First-principles data

GaEt3 adsorbed on α-cristobalite SiO2(101) with 4.9 single silanols per nm², 0.61 intact molecules per nm² by ωB97M-V//r²SCAN+rVV10 (remark: the same calculation in r2SCAN+rVV10 missed its lab check) -> adsorption energy, negative when adsorption is favourable -1.01 eV